The recoil ejection of OH from the surface of α-quartz SiO2(0001) with 9.7 geminal silanols per nm² (single 8.136 eV recoil event, entire OH fragment knocked perpendicularly away from the surface, initially held by 1 O–Si bond with its O atom 0.01 Å lower than the highest atom, lateral cell area 1.44 nm², 0 K) was studied in r2SCAN molecular dynamics, where its magnetic moment within the OH's atomic spheres (at 5.76 fs) equals 0.00 μB, its magnetic moment within the OH's atomic spheres (at 12.32 fs) equals 0.00 μB, its magnetic moment within the OH's atomic spheres (at 20.32 fs) equals 0.00 μB, its magnetic moment within the OH's atomic spheres (at 29.32 fs) equals 0.50 μB, its magnetic moment within the OH's atomic spheres (at 42.82 fs) equals 0.64 μB and its magnetic moment within the OH's atomic spheres (at 57.82 fs) equals 0.66 μB.